* amorphous InGaZnO4 (cooled at 270 K/ps), Ga atom (bonded to 4 O; 3.18 Å from the defect) at interstitial H (charge -1; as a hydroxyl; nearest metals Zn at 2.1 Å, Ga at 2.3 Å, Ga at 2.5 Å, In at 2.9 Å and In at 3.2 Å): r²SCAN (remark: such values missed their lab check; a learned potential made the glass; metals trap two of the electrons, and in HSE06 such forms are almost never as stable as charge +1; includes a lasting rearrangement of the glass) ⁷¹Ga quadrupolar coupling constant C_Q 20.6 MHz, asymmetry parameter of the nuclear quadrupole interaction 0.41